Calculated properties

| crystal | system | theory | remark | ¹⁷O quadrupolar coupling constant C_Q [MHz] |
|---|---|---|---|---|
| amorphous InGaZnO4 of low density (5.24 g/cm³) | O atom (bonded to 2 Ga and 1 Zn; 2.88 Å from the defect) at an O vacancy holding two H (charge +2; as one H on metal and a hydroxyl; the missing O was bonded to 2 In and 1 Ga; nearest metals Ga at 1.8 Å, In at 2.3 Å, In at 2.4 Å, Ga at 3.2 Å and In at 3.4 Å) | HSE06 on r2SCAN geometries | such values missed their lab check; a learned potential made the glass | 5.63 |
| amorphous multicomponent oxide with In, Ga and Zn cations in a mole ratio of 2:1:1 | O atom (bonded to 3 In and 1 Ga at 2.10 to 2.25 Å), defect-free, quenched sample 2 | LAK on r2SCAN geometries | such values missed their lab check; a learned potential made the glass | 1.74 |